| Crystal | Space group | Theory | Remark | Result |
|---|---|---|---|---|
| NbBr4 | C2/m | HSE06 | - | high-frequency dielectric constant 5.02; refr. index 2.24; birefringence magnitude 0.547; normal-incidence reflectivity from ε∞ 0.147; clamped-ion polarisability 19.6 Å³ per formula unit |
| MgV3O7 | Pnma | r2SCAN+U and HSE06 | - | highest infrared-active longitudinal optical mode frequency 1081 cm⁻¹ |
| Ca2Si5N8 | Cc | r²SCAN | - | αV/3 at 1000 K 4.7 ×10⁻⁶ K⁻¹; αV/3 at 1300 K 4.9 ×10⁻⁶ K⁻¹ |
| K2ZnBr4 | P21 | r2SCAN and r2SCAN+rVV10 | signs depend on the cell's orientation | linear electrooptic coefficient r32 (electronic only) -0.17 pm/V; linear electrooptic coefficient r52 (electronic only) 0.00 pm/V; linear electrooptic coefficient r22 (electronic only) 0.49 pm/V; linear electrooptic coefficient r43 (electronic only) -0.16 pm/V; linear electrooptic coefficient r12 (electronic only) -0.12 pm/V; linear electrooptic coefficient r63 (electronic only) 0.00 pm/V |